Simulation summary

compound & space group & experiment & theory & result \\
\hline
O₆PbS₃ & C2, no. 5 & O6PbS3 (phase not stated): formation enthalpy -283 kcal/mol, or -1.227 eV/atom (298 K) & GGA-PBE & formation energy -1.1 eV per atom \\
CF₅Mn₃O₃ & P6̄2m, no. 189 & - & r2SCAN+U & calculated band gap 0.0 eV \\
AlCl₂LiSe & Cc, no. 9 & - & r2SCAN+rVV10 & volume 24 Å³ per atom \\
MnPd2F6 & P42/mnm & - & r2SCAN+U & energy above competing phases 11 meV/atom \\